formula & space group & method & E$_{f}$ [eV/atom] \\
\hline
HgSbO$_{3}$ & #162 & r2SCAN+rVV10 & -1.21 \\
CsRb$_{2}$LuF$_{6}$ & #14 & r²SCAN & -3.55 \\
LiTeCl$_{2}$ & #166 & r2SCAN+D4 & -1.22 \\
LuZnSiAs & #129 & r²SCAN & -0.54 \\